First-principles data

[r²SCAN+rVV10] a (111) superlattice of perovskite BaTiO3 and BaSnO3, 3 and 1 cation planes in turn, stress-free, space group C2 (remark: not checked against measurements): O contribution to the valence band maximum = 0.99, fraction of Ti character at the bottom of the conduction band = 0.90, fraction of O character at the bottom of the conduction band = 0.07